Task: estimate the DFT (r2SCAN) result for the (10-2) surface of TiVMoN3 in P21/m.
Answer: surface energy 2.34 J/m2

Q: What does DFT (r2SCAN) give for a (001) slab of MgB2C2 in #57?
A: The surface energy is 1.53 J/m2.

Task: estimate the r²SCAN+rVV10 result for the (01-18) surface of Y2ThO4ClF in P-3m1.
Answer: surface energy 0.70 J/m2

Task: estimate the DFT (r2SCAN) result for a (11-20) slab of AgPb3SiSe4Br3 in #173.
Answer: surface energy 0.22 J/m2

Task: estimate the DFT (r2SCAN) result for a (100) slab of Bi12AuTa3O28 in #1 (remark: perhaps lowered by a distortion).
Answer: surface energy 0.65 J/m2

Q: What does DFT (r2SCAN) give for the (115) surface of Mg4Zn7O11 in Cc?
A: The surface energy is 1.25 J/m2.

Q: What does DFT (r2SCAN) give for the (001) surface of LaTmO2Te in I4mm (remark: may be polar)?
A: The surface energy is 0.77 J/m2.

Q: What does DFT (r2SCAN) give for a (221) slab of FeCoNi2 in #123?
A: The surface energy is 2.61 J/m2.